Simulation summary

crystal, symmetry, theory, remark, result
monoclinic LiYZrO4, P2/c, HSE06, -, computed band gap 6.19 eV
orthorhombic CsCr2F6, Pnma, r²SCAN+U, the magnetic order is undecided, largest atomic moment 3.10 μB; magnetisation 0.59 T; lead of parallel spins over the best other order 1 meV per magnetic atom
VO2(M1), P2_1/c, r²SCAN+U, -, largest atomic moment 0.78 μB; magnetisation 0.00 T; lead of parallel spins over the best other order -4 meV per magnetic atom
orthorhombic BaPbFe2O5, Imma, r²SCAN, -, density 7.30 g/cm³; cohesive energy 5.10 eV/atom